| formula | case | method | remark | core-level Hf 4f7/2 binding-energy shift (relative to the substrate's own line) [eV] | initial-state part of the Hf 4f7/2 shift (relative to the substrate's own line) [eV] | final-state (screening) part of the Hf 4f7/2 shift (relative to the substrate's own line) [eV] |
|---|---|---|---|---|---|---|
| fluorinated monoclinic HfO$_2$(-111) surface (18.3 F/nm²) | surface Hf atom (bonded to 4 F and 4 O, and to N of the adsorbate; 2.5 Å below the adsorbate-free surface's top heavy atom) beside intact adsorbed benzotriazole, areal coverage of 0.76 per square nanometer | r²SCAN ΔSCF on r²SCAN+rVV10 geometries | its lab check passed, but had no case like this; the surface is metastable, as it has a lower form; a bond of the surface opens; less sure for a transition metal in a compound | 1.06 | 1.01 | 0.05 |